Br adsorbed on clean Ru(0001), coverage 15.9 nm⁻², 0.76 nm² surface cell
functional: r²SCAN+rVV10
remark: a rebuilt layer, which a real surface needn't reach; from a provisional projection
average Br–Ru ICOHP of added Br bonded to 1 Ru: -3.46 eV
mean ICOBI per Br–Ru bond, added Br with 1 Ru neighbours: 0.79